Simulation summary

According to r2SCAN with a full core hole, an O atom (neighbours Ga at 1.83 Å (which has 4 O), Ga at 1.88 Å (4 O), Zn at 2.07 Å (5 O); 3.77 Å from the defect) at an O vacancy (charge 0; the missing O was bonded to 1 In, 2 Ga and 1 Zn; nearest metals Zn at 1.5 Å, Ga at 1.7 Å, Ga at 2.3 Å, In at 2.4 Å and Ga at 3.7 Å) in a-InGaZnO4 at a low density of 5.53 g/cm³ (1 eV broadening, energy scale calibrated to ZnO's measured peak) (remark: such values missed their lab check; a learned potential made the glass) has an O K-edge onset energy (σ = 0.25 Mb) of 532.16 eV, a spectral centroid Ec of the oxygen K-edge absorption in the range 528 to 548 eV of 538.36 eV, a X-ray absorption peak energy Ep (O K edge, 1st of 2 peaks) of 535.0 eV and an absorption peak position E_peak at the O K edge (peak 2 of 2) of 539.9 eV.